- Li4(BH4)(NH2)3 (I213), negative charge carriers (e⁻): HSE06+SOC Seebeck coefficient (1e+18 cm⁻³ doping, 900 K) -576 μV K⁻¹, Seebeck coefficient (1e+19 cm⁻³ doping, 900 K) -379 μV K⁻¹, Seebeck coefficient (1e+20 cm⁻³ doping, 900 K) -191 μV K⁻¹, Seebeck coefficient (1e+21 cm⁻³ doping, 900 K) -34 μV K⁻¹
- CsSbS2 (P21/c), hole-type charge carriers: r²SCAN+SOC Seebeck coefficient (1e+18 cm⁻³ doping, 900 K) 793 μV K⁻¹, Seebeck coefficient (1e+19 cm⁻³ doping, 900 K) 594 μV K⁻¹, Seebeck coefficient (1e+20 cm⁻³ doping, 900 K) 396 μV K⁻¹, Seebeck coefficient (1e+21 cm⁻³ doping, 900 K) 195 μV K⁻¹
- zinc disulfide (Pa-3), negative charge carriers (e⁻): HSE06+SOC Seebeck coefficient (1e+18 cm⁻³ doping, 900 K) -735 μV K⁻¹, Seebeck coefficient (1e+19 cm⁻³ doping, 900 K) -536 μV K⁻¹, Seebeck coefficient (1e+20 cm⁻³ doping, 900 K) -340 μV K⁻¹, Seebeck coefficient (1e+21 cm⁻³ doping, 900 K) -157 μV K⁻¹
- Pd3Bi2S2 (C2/m), hole-type charge carriers: HSE06+SOC Seebeck coefficient (1e+18 cm⁻³ doping, 900 K) -12 μV K⁻¹, Seebeck coefficient (1e+19 cm⁻³ doping, 900 K) -12 μV K⁻¹, Seebeck coefficient (1e+20 cm⁻³ doping, 900 K) -12 μV K⁻¹, Seebeck coefficient (1e+21 cm⁻³ doping, 900 K) -16 μV K⁻¹